Computed values

Compound	Symmetry	Functional	θ_D from the mean sound velocity [K]
Nb2Al3Pt3	Pmmn	GGA-PBEsol	360.1
orthorhombic Ga₂Al₂P₃As	Cmm2, No. 35	PET-OMat-S+D3(BJ) (machine-learned potential)	429.8
orthorhombic TaTiCo₅Ru	Pmm2, No. 25	SevenNet-0 (machine-learned potential)	302.5
monoclinic Pd₆Cu₂Ge	C2/m, No. 12	GGA-PBEsol	316.2
In5P3As2	C2	SevenNet-l3i5+D3(BJ) (machine-learned potential)	269.4
orthorhombic ZrHf₃TaCo	Imm2, No. 44	SevenNet-0 (machine-learned potential)	119.6
trigonal Cd₈TeSe₄S₃	P3m1, No. 156	PET-OMAD-S+D3(BJ) (machine-learned potential)	177.4
monoclinic CaMg₂Cu₂	C2/m, No. 12	GGA-PBEsol	306.4
MnP-type zirconium monotelluride	-	GGA-PBEsol	295.2
orthorhombic Ra₂ZnBi₂	Ibam, No. 72	GGA-PBEsol	133.5
In6P2As3Sb	P2/m	r²SCAN	257.6
orthorhombic Ga₃NPSb	Imm2, No. 44	PET-MAD-S 1.6 (machine-learned potential)	317.5
monoclinic HfZrTaNbSn₂	C2, No. 5	PET-OMat-S (machine-learned potential)	236.0
Sc4Ni2GaGe4	C2/m	r²SCAN	428.5
Co4Ni3Pd	P-6m2	PET-OMat-S (machine-learned potential)	436.6
orthorhombic LaFe₂PN	Cmcm, No. 63	r²SCAN	503.0